Computed values

β-Si3N4(0001) slab terminated by 6.0 OH and 6.0 NH per square nanometer of surface, C atom (in C12H33HfN4; bonded to 3 H and N; C-N 1.45 Å; one of 3 alike) of reacted Hf(NEtMe)4 (turned into C12H33HfN4 (with H from the slab, on O)), adsorbed at a surface density of 0.67 × 10¹⁴ per cm² / r2SCAN ΔSCF on r2SCAN+rVV10 geometries (remark: not checked against measurements; the surface is metastable, as it has a lower form; other products may be lower) / core-level shift of C 1s, referenced to C bonded to 3 H and N in isolated Hf(NEtMe)4, mean of 4 such atoms 0.11 eV / ΔE_IS(C 1s) relative to C bonded to 3 H and N in gaseous Hf(NEtMe)4, averaged over 4 such atoms 0.84 eV / screening contribution to the C 1s CLS relative to gas-phase TEMAHf (C bonded to 3 H and N, averaged over 4 such atoms) -0.73 eV
wurtzite gallium nitride, Ag replacing Ga, charge -1, spin 1/2, about C3v symmetry, nucleus: N with 4 Ga at 1.94 to 1.96 Å, 3.04 Å from the atom with the most spin, mean of 3 alike / HSE06 hybrid DFT / nitrogen-14 hyperfine interaction tensor eigenvalue closest to zero 1.86 MHz / principal component of A(¹⁴N) with the second-largest magnitude 1.88 MHz / largest-magnitude principal value of the ¹⁴N hyperfine tensor 5.24 MHz / core-polarization contribution to the ¹⁴N isotropic hyperfine coupling constant -1.04 MHz
amorphous Al2O3 with OH (rearranged, 3.6 HF adsorbed per nm²), removal of one surface atom as H2O(g), cell area 1.11 nm² / rev-vdW-DF2//r2SCAN+rVV10 (remark: not checked against measurements; a rebuilt layer, which a real surface needn't reach; an upper bound; one patch of a glass that a learned potential made) / energy required for removal at the least strongly held site found, any ligands being taken from the surface 1.13 eV
gaseous NO3, name: the neutral radical of the nitrato ligand / G0W0@ωB97X-D3(BJ)//ωB97X-D3(BJ) (remark: not checked against measurements) / electron binding energy of occupied level 7, numbered downward from the highest with degenerate levels taken together 20.1 eV / electron binding energy of occupied level 8, numbered downward from the highest with degenerate levels taken together 20.6 eV / electron binding energy of occupied level 9, numbered downward from the highest with degenerate levels taken together 21.8 eV / electron binding energy of occupied level 10, numbered downward from the highest with degenerate levels taken together 22.4 eV / electron binding energy of occupied level 11, numbered downward from the highest with degenerate levels taken together 33.0 eV / electron binding energy of occupied level 12, numbered downward from the highest with degenerate levels taken together 33.9 eV
clean Ir(111) surface, Si atom (bonded to 2 Cl, and to 3 Ir of the surface) of intact adsorbed SiCl2, adsorbed at a surface density of 0.98 × 10¹⁴ per cm² / RPBE ΔSCF on r2SCAN+rVV10 geometries (remark: its lab check passed, but had no case like this; at best metastable, as a reacted form is lower) / Si 2p3/2 core-level binding energy relative to E_F (calibrated against one experimental peak) 100.44 eV
(10-10) surface of AlN, otherwise clean, reaction N2H4(g) + H* → N2H3* + H2(g) (exchange with a surface group; the molecule's H atom bonds to the surface group's H atom, and the rest of the molecule stays on the surface) at a surface Al atom, simulation cell of area 1.23 nm² / RPBE//r2SCAN+rVV10 (remark: not checked against measurements; a higher saddle may lie on the way; the barrier may be largely the molecule's release from another site; the saddle covers only a later part of the step; the saddle may be that of another motion) / barrier height ΔE‡ referenced to the adsorbed reactant state 1.32 eV / energy of the transition state with respect to the infinitely separated reactants -0.55 eV / maximum rise in energy from any state to a later one on the full reaction and desorption profile 1.32 eV
C_i in the subsurface of the TiN(100) face, C coverage of 1.4 atoms/nm², most favorable site at most 2.15 Å beneath the surface / rev-vdW-DF2 (remark: a host atom moved far off its site) / vertical position of C above the clean surface's outermost atoms 0.32 Å / C–N nearest-neighbour distance 1.33 Å / C–Ti nearest-neighbour distance 2.16 Å / Bader net atomic charge Q(C) -0.54 e
one extra Ni atom in a BPSG network with three B and two P to every 14 Si, q = -1, E_F = E_g/2 above the VBM, average of the lowest-energy sites of all cells / PBEsol on r2SCAN geometries (remark: not checked against measurements; the glass is a bond-switching model) / insertion energy relative to bulk Ni 3.99 eV / solution energy with a gas-phase Ni atom as reference -1.47 eV
wurtzite ZnO (P63mc), N on O's site next to a vacancy of Zn, net spin 2 μB at charge +1 and 1 μB at charge 0, in a metastable form at charge +1 / r2SCAN + one-dimensional multiphonon theory with HSE06 coupling (remark: one charge is never the lowest (negative U); from an extrapolated curve; other routes probably dominate; such values missed their lab check badly, and real capture can be far faster) / direct multiphonon-emission cross section for conduction-band electron capture at 300 K, q = +1 2.1e-19 cm²
PbZrO3 (Pbam), Au on Pb's site, on the 4h site with 8 O neighbours at a mean 2.73 Å / HSE06 hybrid DFT / nearest-neighbor Au-O distance (charge state +3) 2.00 Å / Au off-site displacement, q = +3 1.24 Å / nearest-neighbor Au-O distance (charge state +1) 1.97 Å / Au off-site displacement, q = +1 1.37 Å / nearest-neighbor Au-O distance (charge state -1) 2.14 Å / Au off-site displacement, q = -1 0.57 Å
4H-silicon carbide (P63mc, #186), defect pair of antisite C on the Si sublattice and B replacing Si, 4H polytype, charge 0, spin 1/2, on the quasi-cubic site of Si and the quasi-cubic site of Si, about C1 symmetry, nucleus: C with 1 C at 1.57 Å and 2 Si at 1.90 to 1.92 Å, with the most spin / HSE06 hybrid DFT / ¹³C isotropic hyperfine parameter a_iso 95.1 MHz / dipolar part of the ¹³C hyperfine interaction, (A∥ − A_iso)/2 61.0 MHz / integrated spin magnetization in the atom's Voronoi volume 0.673 electrons / spin-up minus spin-down s occupation in the atom's PAW sphere 0.025 electrons / net p-electron spin within the atom's projector augmented-wave sphere 0.343 electrons
rupture of the Si–N linkage upon HF2⁻ attack on SiF3–NHSiH3 (a molecular model of silicon nitride) in aqueous media, 1 extra explicit H2O, etchant concentration 1 mol/L, stepwise via adduct / ωB97M-V/SMD//B3LYP-D4 (remark: this method missed its lab check; the vibrations don't confirm a saddle; with so few waters the separated reactants lie too high, so the etchant seems too reactive) / E_el(TS1, Si-F formation) − E_el(separated reactants) -24.7 kJ/mol
o-hafnium oxide (Pca21, #29), defect pair of Y replacing Hf and Mg replacing Hf, ground-state structure at each charge state q / DD-r2SCAN (remark: the supercell may bias an open shell's anisotropy; not checked against measurements) / dE_f/dε for biaxial strain in the (001) plane, tension positive, q = 0 -46 meV/% / strain derivative of the defect formation energy under uniaxial tension along [100], charge state 0 82 meV/%
otherwise H-covered Si(110), band of the wag of AsH2 bonded to Ge (mixed with the bend of GeH bonded to Ge and two Si; rock of AsH2 bonded to Ge; one mode per cell) at the reacting site after the step AsH3(g) → AsH2* + H* (at two bonded surface atoms (bare Ge and bare Ge)), 1.3 nm² cell / DFT (PBEsol) (remark: the product may have lower forms) / harmonic frequency 541 cm^-1
reaction Cu(Me-amd)* → Cu(CH3NC(CH2)NCH3)* + H* on Al/Cu-terminated θ-CuAl2(101), Me-amd: N,N'-dimethylacetamidinate / rev-vdW-DF2 (remark: this method missed its lab check) / energy barrier for the surface reaction from the adsorbed initial state 1.43 eV / apparent activation energy relative to the gas-phase reactant -3.34 eV
Si2Cl6 on the bare In0.5Ga0.5As(110) surface, 0.69 intact molecules per nm² / ωB97M-V//r2SCAN+rVV10 (remark: the same calculation in r2SCAN+rVV10 missed its lab check; the alloy is an ordered stand-in; at best metastable, as a reacted form is lower in r2SCAN+rVV10) / ΔE_ads (negative means binding) -1.02 eV
an N vacancy with added O near the interface of SiO2 on Si3N4, 0.7 Å into the amorphous Si3N4 from interface 1 / HISS (remark: one site in one model; shallow levels aren't counted) / equilibrium trap charge state with E_F at E_v of a-Si3N4 1 e / q at E_F = E_CBM of amorphous Si3N4 -1 e
amorphous In-Ga-Zn oxide (In:Ga:Zn = 1:1:2), metal with a share of the trapped electrons at an O vacancy holding one H (charge -1; with two electrons trapped on metals) / LAK on r2SCAN geometries (remark: such values missed their lab check; a learned potential made the glass; some sites may ionize in a larger cell; some sites include a lasting rearrangement of the glass; most sites are probably less stable than at charge +1) / mean abs(C_Q) of ⁷¹Ga for 12 sites with Ga as that atom 23.7 MHz / smallest absolute ⁷¹Ga NQCC (C_Q) across 12 sites where that atom is Ga 15.6 MHz / largest absolute ⁷¹Ga NQCC (C_Q) across 12 sites where that atom is Ga 33.7 MHz / std. dev. (1σ) of abs(C_Q) for ⁷¹Ga over 12 sites where the atom is Ga 5.9 MHz
a-In-Ga-O (cation ratio In:Ga = 1:5), O atom (bonded to 1 In and 2 Ga; 3.97 Å from the defect) at an O vacancy (charge +2; the missing O was bonded to 3 Ga; nearest metals Ga at 2.2 Å, Ga at 2.3 Å, Ga at 2.3 Å, Ga at 3.4 Å and In at 3.4 Å) / LAK on r2SCAN geometries (remark: such values missed their lab check; a learned potential made the glass) / C_Q (e²qQ/h) of ¹⁷O 4.84 MHz
hafnium nitride (HfN) (Fm-3m, #225), Ge diffusing by the vacancy mechanism, replacing hafnium, with a hafnium-site vacancy as its partner / optB86b-vdW on r2SCAN geometries (remark: the same calculation in r2SCAN missed its lab check) / E_a for diffusion at constant c_v 3.31 eV
ordered Hf0.5Zr0.5O2 (Pc, #7), defect pair of an O vacancy defect and Sc replacing Hf, on the O sublattice with 2 Hf and 1 Zr neighbours, average bond length 2.11 Å, total magnetization 0 μB for q = +1 and 1 μB for q = 0 / r2SCAN meta-GGA (remark: such energies were too low in their lab check) / vertical photoluminescence energy for electron capture at charge +1 0.23 eV / vertical photoionization energy for electron emission from charge state 0 2.27 eV
gaseous ZrCp2Cl, name: chlorobis(cyclopentadienyl)zirconium / binary-encounter-Bethe (BEB) theory on G0W0 levels//ωB97X-D3(BJ) (remark: not checked against measurements) / total cross section for ionization by electron impact at 8 eV 0.405 Å² / total cross section for ionization by electron impact at 10 eV 1.33 Å² / total cross section for ionization by electron impact at 12 eV 3.40 Å² / total cross section for ionization by electron impact at 15 eV 7.47 Å² / total cross section for ionization by electron impact at 20 eV 14.6 Å² / total cross section for ionization by electron impact at 30 eV 24.4 Å²
Ti at the coincidence interface of Mo(110) with Ti(0001), most compressed Mo site, 1.05 nm² per solute atom, 15:14 surface-cell supercell match, 0.4° in-plane twist, strain of 1.4% and -0.6% applied to Ti / r2SCAN meta-GGA (remark: not checked against measurements; an idealized interface, with no sites tried inside the Ti; the partner has distorted; a lower, rearranged form isn't counted) / dopant or impurity segregation energy, bulk Mo substitutional site as zero (negative if trapped) 0.21 eV
tantalum diboride (TaB2) (P6/mmm, #191), Au replacing B / PBEsol on r2SCAN geometries (remark: not checked against measurements) / dissolution energy of Au with elemental bulk Au and B as reference states 4.23 eV
gas-phase abstraction Ru(η4-C4H6)(η6-C6H5Et) + O → Ru(cyclo[C(CH2CH2)CHCHCHCHCH])(CH2CHCHCH2) + OH, PhEt: ethylbenzene / PBE0-D3(BJ)//ωB97X-D3(BJ) (ωB97X-V for some structures) (remark: the same calculation in ωB97M-V missed its lab check on activation energies; the saddle lies below the separated products) / activation enthalpy ΔH‡ at 298 K for the triplet pathway from isolated reactants -115.5 kJ/mol
ligand-exchange pathway from IrHF5 + BH3 to IrH2F4 + BH2F in the gas phase / PBE0-D3(BJ)//ωB97X-D3(BJ) (remark: not checked against measurements; a species has a lower, rearranged form; strong spin-orbit coupling is left out) / ΔH of reaction at 298 K -278.8 kJ/mol
one B atom on a free-standing trigonal prismatic (1H) WS2 monolayer with one top-plane S atom removed / RPBE-D3(0) on r2SCAN+rVV10 geometries (remark: r2SCAN+rVV10 missed the one such barrier measured; bonds of the sheet break open; partly strain, at r2SCAN+rVV10's lattice constant) / ΔE from the free atom to the saddle point for through-sheet diffusion -1.95 eV / energy at the highest point of the path through the sheet, relative to an adatom on the pristine sheet 0.08 eV
one C atom on free-standing graphene with a divacancy whose 4 rim atoms are replaced by N and O in turn, at the transition state for passing through / r2SCAN+rVV10 (remark: changing places with one of the sheet's atoms may be far easier) / distortion energy of the sheet 1.25 eV / total magnetic moment 0.00 Bohr magnetons
single Ta atom on suspended pristine single-layer 1H-WSe2, 4% biaxial tension applied, adsorption minimum, periodically repeated 81-atom sheet / r2SCAN+rVV10 / top filled electronic level, measured from the vacuum level on the side where the atom sits -4.45 eV / lowest unoccupied eigenvalue aligned to the electrostatic vacuum potential on the atom's side -4.22 eV
V_O + H near the interface of o-HfO2(100) on amorphous SiO2, within orthorhombic-phase HfO2 at a distance of 0.3 Å from interface 1 / HSE06 hybrid DFT (remark: one site in one model; includes a wider rearrangement of the stack; not checked against measurements) / binding energy (positive if bound) relative to interstitial H 6.4 Å into the amorphous SiO2 (Fermi level at the CBM of orthorhombic HfO2) -0.02 eV
SrZrO3 (perovskite, 8 f.u. cell, 2 Hf in place of Zr), monodomain at 0 K and constant strain, one unstressed quasi-random configuration, SG P21/m, pseudocubic lattice parameters a ≤ b ≤ c / r2SCAN+rVV10 with PBEsol's Born charges and ε∞ (remark: not checked against measurements) / large-signal ε_r (E ∥ a, ±1 MV/cm) 33.7 / ΔP_a at E = 1 MV/cm 2.90 μC/cm2 / dielectric energy density under a field of 1 MV/cm applied along a 1.44 J/cm³
cubic yttrium oxide, defect pair of F replacing O and Ca replacing Y, ground-state structure at each charge state q / HSE06 hybrid DFT (remark: the supercell may bias an open shell's anisotropy; it may have changed its form; not checked against measurements) / (+1/0) transition level above the valence band maximum under +2% biaxial (001) in-plane strain, for the lowest-energy orientation 0.405 eV